{"compound": "MnAu3Ga", "space_group": "P2_1/m", "method": "PBEsol", "remark": "without LO-TO splitting", "maximum zone-center phonon frequency (no LO-TO splitting) [1/cm]": 194}